Calculated properties

Task: estimate the RPBE result for a near-interface N dangling bond with mixed back bonds (two Si, one Ga) for Si3N4 on polar-oriented GaN (1.5 Å into the amorphous Si3N4 from interface 1, the Ga face, (0001), of GaN against Si3N4, total charge 0, reaction: N-H + H′2 → N-H′ + HH′) (remark: one path at one site in one model; not checked against measurements).
Answer: energy of the initial state relative to the neutral passivated site alone and H2 in the gas 1.23 eV, energy of the transition state relative to the neutral passivated site alone and H2 in the gas 2.64 eV and energy of the final state relative to the neutral passivated site alone and H2 in the gas 1.23 eV